First-principles data

Calculations on Sr on Hf's site next to interstitial Li in monoclinic HfO2 (P21/c) (charge 0, spin 1/2, about C1 symmetry, nucleus: Hf with 7 O at 1.96 to 2.26 Å, 2.26 Å from the atom with the most spin) with r2SCAN on HSE06 geometries (remark: this charge is never the stable one; the isotropic part lacks core polarization) yield an isotropic component of the ¹⁷⁷Hf hyperfine tensor of -17.1 MHz and a ¹⁷⁷Hf anisotropic hyperfine parameter b (A∥ = a + 2b) of -0.84 MHz.